DFT results

Task: estimate the r²SCAN result for the (10-12) surface of Cs6K3AlSb4 (P63/mmc) (remark: on (10−12), C next to Cs, H to Sb).
Answer: E_ads(dissociated CH4, adjacent fragments, r2SCAN) 0.76 eV

Task: estimate the r²SCAN result for the (11-20) surface of AgMo6S8 (R-3) (remark: on (11−20), C next to Mo, H to S).
Answer: E_ads(dissociated CH4, adjacent fragments, r2SCAN) 1.18 eV

Task: estimate the r²SCAN result for Nd2Ru2O7 (110) (Fd-3m) (remark: on (110), C next to Ru, H to O).
Answer: E_ads(dissociated CH4, adjacent fragments, r2SCAN) -0.86 eV

Task: estimate the r²SCAN result for the (0001) surface of Zr2Zn3Al (R-3m) (remark: on the Zr side of (0001), C next to Zr, H to Al and Zr).
Answer: E_ads(dissociated CH4, adjacent fragments, r2SCAN) -0.05 eV

Q: What does r²SCAN give for Mg2TiIr3 (010) (Cmmm) (remark: on the MgTiIr2 side of (010), next to Ir and Ti)?
A: The E_ads(dissociated CH4, adjacent fragments, r2SCAN) is -0.81 eV.

Q: What does r²SCAN give for the (001) surface of Hg4Te3Se (I-42m) (remark: on the second side of (001), C next to Hg, H to Se)?
A: The E_ads(dissociated CH4, adjacent fragments, r2SCAN) is 1.28 eV.

Q: What does r²SCAN give for Mg2CuZn (331) (Fm-3m) (remark: on (331), C next to Mg and Zn, H to Cu)?
A: The E_ads(dissociated CH4, adjacent fragments, r2SCAN) is 0.16 eV.

Q: What does r²SCAN give for LaMg4Sn2 (221) (P4_2/mnm) (remark: on (221), C next to La, H to La and Mg)?
A: The E_ads(dissociated CH4, adjacent fragments, r2SCAN) is -0.02 eV.

Task: estimate the r²SCAN result for LT-TiPtGe (100) (remark: on (100), next to Pt and Ti).
Answer: E_ads(dissociated CH4, adjacent fragments, r2SCAN) -0.20 eV

Task: estimate the r²SCAN result for Cu2CdGeSe3S (010) (Cm) (remark: on (010), C next to Cd and Cu, H to Se).
Answer: E_ads(dissociated CH4, adjacent fragments, r2SCAN) 1.00 eV

Task: estimate the r²SCAN result for Sc2Ir2Al (001) (Immm) (remark: on (001), C next to Sc, H to Ir).
Answer: E_ads(dissociated CH4, adjacent fragments, r2SCAN) -0.39 eV

Task: estimate the r²SCAN result for BaAgP (10-12) (P6_3/mmc) (remark: on (10−12), C next to Ba, H to P).
Answer: E_ads(dissociated CH4, adjacent fragments, r2SCAN) 0.94 eV

Q: What does r²SCAN give for B2 ZrCo (110) (Pm-3m) (remark: on (110), next to Co and Zr)?
A: The E_ads(dissociated CH4, adjacent fragments, r2SCAN) is -1.10 eV.